Calculated properties

r2SCAN meta-GGA run on ZrNi4Ga (space group F-43m), Zr_Ni^×, supercell of 24 atoms finished: mean outward displacement of first-shell atoms from the defect site = 0.039 Å, greatest distance moved by any host atom = 0.150 Å
r2SCAN meta-GGA run on NaSr2LaS4 (space group P2/m), La_Sr^× (site 2 of 2), supercell of 32 atoms finished: mean outward displacement of first-shell atoms from the defect site = -0.066 Å, greatest distance moved by any host atom = 0.074 Å